TASK run on missing O atom near the interface of a Si2N2O film on Si(001), distance to interface 1 = 0.3 Å, in a-Si2N2O, Si coordination number 2 (remark: one site in one model; shallow levels aren't counted; includes a wider rearrangement of the stack) finished: charge state of lowest formation energy over the whole Si band gap = 0.00 e
r²SCAN run on a Si dangling bond (backed by two Si and one O) with added F near the interface of HfSiO4 on Si(001), 0.6 Å into the Si from interface 2, the lower (001) face of Si against HfSiO4 (remark: one site in one model; shallow levels aren't counted; a lower structure may be missing) finished: charge state of lowest formation energy over the whole Si band gap = 0.00 e
HSE run on missing O atom near the interface of a SiO2 film on Si(110), distance to interface 1 = 0.7 Å, in a-SiO2, Si coordination number 2 (remark: one site in one model; shallow levels aren't counted) finished: charge state of lowest formation energy over the whole Si band gap = 0.00 e
r²SCAN run on interstitial O near the interface of HfO2 on Si(001), 7.1 Å into the amorphous HfO2 from interface 2, the lower (001) face of Si against HfO2, bonded to 2 Hf + 1 O at charge 0, bonded to 3 Hf at charge -2 (remark: one site in one model; shallow levels aren't counted; includes a wider rearrangement of the stack; its depth differs with its charge) finished: charge state of lowest formation energy over the whole Si band gap = -2 e
r²SCAN run on O vacancy with added 2 H near the interface of Hf0.5Zr0.5O2/SiO2 on Si(001), first SiO2/Hf0.5Zr0.5O2 interface (no. 2), 0.1 Å into the amorphous Hf0.5Zr0.5O2 (remark: one site in one model; shallow levels aren't counted; includes a wider rearrangement of the stack) finished: charge state of lowest formation energy over the whole Si band gap = 0.00 e
r²SCAN run on Si4O5N2 on (001) silicon, Si dangling bond (backed by three Si, a centre of the Pb family) with As in place of the Si near the interface, 0.9 angstroms inside the silicon from interface 1 (remark: one site in one model; shallow levels aren't counted) finished: charge state of lowest formation energy over the whole Si band gap = 0.00 e
HISS run on B-for-Si substitution at the (Si2O)≡Si• dangling-bond site near Al2O3 on Si(001), 0.6 Å below the upper Al2O3/Si(001) interface (interface 1), in the Si (remark: one site in one model; shallow levels aren't counted) finished: charge state of lowest formation energy over the whole Si band gap = 0.00 e
TASK run on interstitial H near the interface of ZrO2/SiO2 on Si(001), 4.9 Å into the amorphous ZrO2 from interface 2, the first interface of SiO2 with ZrO2, bonded to 1 O at charge +1, bonded to 3 Zr at charge -1 (remark: one site in one model; shallow levels aren't counted) finished: charge state of lowest formation energy over the whole Si band gap = -1 e